formula & symmetry & system & theory & remark & result \\
\hline
O interstitial near the amorphous HfO$_{2}$/amorphous InGaZnO$_{4}$ interface & - & a-InGaZnO$_{4}$, 0.7 Å from interface 2, neighbours 1 Hf + 1 In + 1 O at q = +1, 2 Hf + 1 In at q = -2 & HISS & one site in one model; a metastable level in HSE06; the glass itself may hold the carrier; the defect moves or rebonds away from this site; the same calculation in HSE06 missed its lab check & thermodynamic charge-state transition energy (-1/-2) measured from the valence band top of amorphous InGaZnO$_{4}$ 2.59 eV \\
C & Fd$\bar{3}$m, #227 & (B$_{\mathrm{C}}$ + Be$_{\mathrm{C}}$) complex, charge-state-specific ground-state geometry & HSE06 hybrid DFT & - & defect relaxation volume for q = 0 6.1 Å^3; lower bound over defect orientations of the formation energy change per unit tensile biaxial strain in the (001) plane, defect charge 0 -356 meV/%; maximum dE_f/dε over defect orientations for biaxial tensile strain in the (001) plane, charge state 0 -292 meV/%; lowest slope of formation energy vs. tensile strain among defect orientations, uniaxial stress along [110], charge 0 -250 meV/%; maximum ∂E$_{form}$/∂ε over orientations, uniaxial tension along [110] with lateral relaxation, charge state 0 -102 meV/% \\
reaction AlH(CH3)2* → Al(CH3)2* + H* on Al-terminated γ-TiAl(110) precovered with 7.3 I per nm² & - & lateral cell area: 1.37 nm² & r²SCAN+rVV10//rev-vdW-DF2 & the same calculation in rev-vdW-DF2 missed its lab check on clean surfaces' barriers; the surface itself rearranges; the layer rearranges into a lower form than its reference; an adsorbed state may be short-lived; the layer has a lower arrangement that the search missed; counts from the reactant's rearranged layer; the search may have missed a lower arrangement of the layer; may include a further rebuilding of the surface; the barrier may be too low, as DFT didn't follow the whole path; the slab's lower magnetic state isn't used & forward barrier E$_{a}$,fwd, referenced to the adsorbed reactant 0.33 eV; reverse barrier height, E$_{b}$,rev, from products at infinite separation on the surface 1.34 eV \\
CHCHCHC adsorbed on Al/Cu-terminated η2-CuAl(001) (axes b < c < a) & - & - & rev-vdW-DF2 & - & q$_{ads}$ (Bader) -2.21 e; work function shift on adsorption at 1 adsorbate per 1.23 nm² 0.03 eV; harmonic ν$_{max}$ of the adsorbate 3058 1/cm \\
Pd2Si & P-62m & Be migration by the vacancy mechanism, on Pd's site, paired with a vacancy of Pd & r2SCAN meta-GGA & this method missed its lab check; the whole cell distorts, so it may depend on the cell's size & activation energy of diffusion at a fixed vacancy concentration 0.87 eV \\
supported cluster of 6 rhenium atoms on bare β-Mo$_{2}$N(001) & - & - & DFT (PBEsol) & the same calculation in r2SCAN+rVV10 missed its lab check; reactions weren't searched for, so a lower one may exist & energy of the surface-bond-breaking configuration relative to the lowest-energy intact configuration -1.08 eV \\
dissociation of SiFCH₃* into SiCH₃* and F* on the Si-terminated HfSi(210) surface (lattice parameters b < c < a) & - & - & r²SCAN+rVV10//rev-vdW-DF2 & the same calculation in rev-vdW-DF2 missed its lab check & forward barrier E$_{a}$,fwd, referenced to the adsorbed reactant 0.17 eV \\
AlN & - & (Ti$_{\mathrm{Al}}$ + Y$_{\mathrm{Al}}$) complex, -1 charge state, spin-1, near-Cs symmetry & PBEsol on HSE06 geometries & - & total net spin on aluminum atoms 0.27 electrons; total net spin on nitrogen atoms 0.32 electrons; total net spin on titanium atoms 1.31 electrons; total net spin on yttrium atoms 0.09 electrons \\
a-GaZnO (Ga:Zn = 5:1) & - & O atom (bonded to 3 Ga; 3.19 Å from the defect) at an O vacancy holding two H (charge 0; as two H on metals; the missing O was bonded to 3 Ga; nearest metals Ga at 1.7 Å, Ga at 1.9 Å, Ga at 2.1 Å, Zn at 2.9 Å and Ga at 3.0 Å) & LAK on r²SCAN geometries & such values missed their lab check; a learned potential made the glass & ¹⁷O quadrupolar coupling constant C_Q 5.56 MHz \\
reaction MoCp2Cl2(g) + 2 CH3CH2OH(g) → Mo(s) + 2 CpH(g) + 2 CH3CHO(g) + 2 HCl(g) & - & - & CCSD(T) with measured sublimation enthalpies & - & enthalpy of reaction at 298 K 2.27 eV \\
amorphous indium gallium zinc oxide with an atomic ratio of In:Ga:Zn = 5:1:6 & - & O atom (bonded to 1 In, 1 Ga and 1 Zn; 2.98 Å from the defect) at an O vacancy with one H 2.7 Å away (charge -1; as H on metal; the missing O was bonded to 2 In and 2 Zn; the metals nearest to the vacant site are In at 1.7 Å, Zn at 1.9 Å, In at 2.0 Å, Zn at 2.7 Å and Ga at 3.6 Å) & r2SCAN meta-GGA & such values missed their lab check; a learned potential made the glass; it may ionize in a larger cell; metals trap two of the electrons, and in HSE06 such forms are almost never as stable as charge +1 & ¹⁷O quadrupolar coupling constant C_Q 4.41 MHz; EFG asymmetry parameter η 0.24 \\
Hf$_{0.5}$Zr$_{0.5}$O$_{2}$, tetragonal, S.G. P42/nmc, cation sites 6.25% Al and 6.25% Ta & - & epitaxial constraint: polar phase (001), biaxial strain 0%, orientation of lowest energy for this phase, 1 SQS, Hf$_{14}$Zr$_{14}$Al$_{2}$Ta$_{2}$O$_{64}$ & r²SCAN+rVV10 & not checked against measurements; the tetragonal cell is distorted, and is tetragonal only on average & orientationally averaged ε$_{∞}$ 4.83 \\
AlF$_{3}$ & - & PKA on the F sublattice, α-AlF$_{3}$ lattice, atom bound to 2 Al, 176-atom simulation cell, 0 K, knock-on along [-0.81 -0.19 1 0.1], 79° from the nearest bond direction, trajectory line passing 0.8 Å from the F atom 3.3 Å in front, single simulation with 35.7 eV given to the recoil & RPBE on r²SCAN geometries & not checked against measurements & highest potential energy of any trajectory frame, referenced to the ideal crystal 23.87 eV \\
Ge(100)-p(2×2) (clean, buckled dimers) & - & Si atom (in Cl2Si; bonded to 2 Cl, and to 2 Ge of the surface) of the adsorbed product of the step SiCl3* → SiCl2* + Cl* (earlier: Si2Cl6 dissociates at its bond to SiCl3; SiCl3 = trichlorosilyl), surface coverage 0.78 nm⁻² & PBEsol ΔSCF on r²SCAN+rVV10 geometries & not checked against measurements; the product may have lower forms & Si 2p3/2 binding energy minus that of Si bonded to 3 Cl and Si in gaseous Si$_{2}$Cl$_{6}$ -3.24 eV \\
bare Cu2O(111) & - & reaction WF6 → WF5* + F* (dissociative adsorption), 1.24 nm² cell & r²SCAN+rVV10 & not checked against measurements; includes a rearrangement of the surface; other bonds change too & reactant adsorption energy (negative if bound) -1.50 eV \\
bulk BAs (F-43m) in which Sn substitutes for 6.25% of the B (N_Sn = 2.3×10²¹ cm⁻³) & - & neutral dopants on a regular lattice, r2SCAN cell of the dopant-free crystal, SOC off & r2SCAN meta-GGA & not checked against measurements; the Fermi level is uncertain & electron Fermi energy referenced to the conduction band edge 0.435 eV \\
H elimination from cyclo[CH$_{2}$CH$_{2}$CH$_{2}$CHCHCH]* on Rh(100) to give chd* + H* & - & chd: 1,3-cyclohexadiene & RPBE//rev-vdW-DF2 & - & forward barrier E$_{a}$,fwd, referenced to the adsorbed reactant 0.47 eV \\
CoCp2 adsorbed on Co/Si-terminated CoSi(100) precovered with 3.8 I per nm² & - & lateral cell area: 1.56 nm² & rev-vdW-DF2 & the search may have missed a lower arrangement of the layer & d(C_ads–Co_surf), shortest 2.21 Å; longest Co-C bond length in the adsorbate 2.10 Å; longest C–C bond in the adsorbed species 1.47 Å \\
Ga on Si's site near the interface of SiO2 on the polar faces of Al0.25Ga0.75N & - & 1.2 Å into the amorphous SiO2 from interface 2, the N face, (000-1), of Al0.25Ga0.75N against SiO2, at a site bonded to 1 N + 3 O & HSE06 hybrid DFT & one site in one model & net spin magnetic moment in charge state 0 1 Bohr magnetons; shortest bond length of the Ga atom, to O, charge state 0 1.878 Å; atomic charge of Ga in the intrinsic atomic orbital basis, charge state 0 1.12 e; maximum Hirshfeld spin moment on a single atom (O), charge state 0 0.85 Bohr magnetons \\
amorphous In-Ga-Zn oxide (In:Ga:Zn = 3:2:1) & - & O atom (neighbours Ga at 1.88 Å (which has 4 O), Zn at 1.97 Å (4 O), In at 2.05 Å (5 O); 2.72 Å from the defect) at an O vacancy (charge 0; the missing O was bonded to 1 In and 2 Ga; nearest metals Ga at 1.5 Å, In at 1.9 Å, Ga at 2.2 Å, Ga at 3.4 Å and Ga at 3.5 Å) & HSE06 ΔSCF on r²SCAN geometries & not checked against measurements; a learned potential made the glass & O 1s BE shift vs. mean O BE of the defect-free film 0.04 eV \\
F-exchanged hydroxylated monoclinic HfO$_{2}$($\bar{1}$11) slab with 2.3 terminal and 2.3 bridging OH nm⁻² and 3.1 F nm⁻² in place of OH & - & recoil ejection of HfF from the surface, collective outward surface-normal recoil of 22.49 eV on HfF with its co-shared ligands, 6 Hf-O and 1 F-Hf substrate bonds, Hf 2.66 Å below the highest atom, 1.31 nm² cell, 0 K, one trajectory & r²SCAN molecular dynamics & may be off, as the trajectory didn't conserve energy well & angle between the HfFO$_{2}$ velocity and the surface normal at the moment of escape 13 °; parallel kinetic energy E$_{∥}$ of HfFO$_{2}$ on clearing the surface 0.17 eV; KE_rot + KE_vib of HfFO$_{2}$ as it clears the surface 0.54 eV; instantaneous kinetic energy of the substrate atoms as the HfFO$_{2}$ breaks clear 3.19 eV; greatest atomic displacement in the substrate at the instant the recoiling HfFO$_{2}$ escapes 2.18 Å \\
SiCl$_{4}$ on the Ni-terminated (100) surface of δ-Ni$_{2}$Si (axes b < a < c) bearing 5.7 CO species per nm² & - & lateral cell area: 1.05 nm² & RPBE//rev-vdW-DF2 & the same calculation in rev-vdW-DF2 missed its lab check on clean surfaces & adsorption energy, with more negative values meaning stronger binding 0.41 eV \\
CCH$_{2}$CHCCCHCHC(a) → CCHCHCCCHCHC(a) + H(a) on the Ir(100) facet & - & - & optB88-vdW//rev-vdW-DF2 & the same calculation in rev-vdW-DF2 missed its lab check & forward barrier E$_{a}$,fwd, referenced to the adsorbed reactant 0.87 eV \\
a-InZnO (In:Zn = 1:2) & - & O atom (bonded to 1 In and 2 Zn; 2.94 Å from the defect) at interstitial H (charge +1; as a hydroxyl; nearest metals Zn at 2.2 Å, In at 2.5 Å, In at 2.7 Å, Zn at 2.8 Å and Zn at 2.9 Å) & r2SCAN meta-GGA & such values missed their lab check; a learned potential made the glass & ¹⁷O quadrupolar coupling constant C_Q 3.92 MHz; EFG asymmetry parameter η 0.33 \\
isolated Co adatom on Cu(100) with 25% Cr in the top layer & - & - & DFT (PBEsol) & the same calculation in r2SCAN+rVV10 missed its lab check on metal adatoms; the added element's arrangement is assumed & E$_{ads}$ (vs. isolated atom, negative = bound) -4.044 eV \\
amorphous indium gallium zinc oxide with an atomic ratio of In:Ga:Zn = 1:2:1 & - & O atom (bonded to 1 In and 2 Ga; 3.34 Å from the defect) at an O vacancy (charge +2; the missing O was bonded to 1 In, 1 Ga and 1 Zn; nearest metals Zn at 2.5 Å, In at 2.8 Å, Ga at 2.9 Å, Ga at 3.2 Å and Zn at 3.3 Å) & r2SCAN meta-GGA & such values missed their lab check; a learned potential made the glass & ¹⁷O quadrupolar coupling constant C_Q 5.30 MHz; EFG asymmetry parameter η 0.81 \\
ZrN & Fm$\bar{3}$m, #225 & V solute, rich limits from the elemental reference phases or the onset of spontaneous vacancy formation, neglecting secondary compound phases & PBEsol on r²SCAN geometries & not checked against measurements & Q$_{int}$ (equilibrium, Zr-rich, from the most stable site) 6.65 eV; Q$_{int}$ (equilibrium, N-rich, from the most stable site) 9.62 eV \\
AlSc & Pm$\bar{3}$m, #221 & unsupported (100) film with a thickness of 2.87 nm, made, 17 atomic layers, symmetric Al termination & r2SCAN meta-GGA & not checked against measurements & E − E$_{bulk}$ per atom (0 K, μ of excess atoms set to that of metallic Al) 0.102 eV atom⁻¹; excess energy per unit nominal surface area at 0 K with metallic aluminum as the reference for surplus atoms 1.22 J/m² \\
low-cristobalite SiO$_{2}$(101) (single-silanol coverage: 4.9 nm⁻²) & - & band of the Si-O stretch of OH bonded to Hf and Si (mixed with the torsion of OH bonded to Si; 2 modes per cell) at the reacting site before the step Hf-O-H* + SiH3(NiPr2) → Hf-O-SiH3* + HNiPr2 (earlier: HfCl4 binds at O-H and loses Cl as HCl, then H2O replaces the grafted group's Cl with OH, releasing HCl (three times)), A$_{cell}$ = 1.6 nm² & DFT (PBEsol) & - & ⟨d⟩ of the stretching bonds 1.679 Å \\
zinc-blende InP & F-43m & Tc on In's site, net spin 1 μB at charge +1 and 0 μB at charge 0 & HSE06 hybrid DFT & - & trap level E$_{t}$ − E$_{v}$ (+/0) 0.39 eV; trap depth E$_{c}$ − E$_{t}$ (+/0) 0.95 eV \\
bare Ru(0001) surface & - & one impact of a neutral 5 eV O atom, incidence along the surface normal, lateral distance 0.77 Å to an Ru at the top and 1.30 Å to an Ru 2.0 Å below the top, slab temperature 0 K, at peak projectile force & r²SCAN molecular dynamics & the total energy wasn't well conserved; one trajectory, not a mean & projectile kinetic energy E$_{k}$ 2.34 eV \\
amorphous indium gallium zinc oxide with an atomic ratio of In:Ga:Zn = 4:1:1 & - & In atom (bonded to 5 O; to 6 O without the defect; 2.55 Å from the defect) at an O vacancy with one H 2.6 Å away (charge -1; as H on metal; the missing O was bonded to 3 In and 1 Zn; the metals nearest to the vacant site are Ga at 1.7 Å, In at 1.7 Å, In at 2.5 Å, In at 2.9 Å and Zn at 3.2 Å) & HSE06 on r²SCAN geometries & such values missed their lab check, which had only other elements; a learned potential made the glass; metals trap two of the electrons, and in HSE06 such forms are almost never as stable as charge +1 & QCC C_Q for In-115 419 MHz \\